Calculated properties

## Hf3ZrN2 in P-3m1, W substituting for Zr, 1 in 6
r2SCAN results
lattice parameter a: 6.446 Å
c lattice constant: 5.161 Å
average distance from the impurity site to the 3 nearest atoms: 2.235 Å
relative change in volume per atom: -1.532 %

## Ta2Nb2AsP7 in P1
HISS results
volume per atom: 15.9 Å³/atom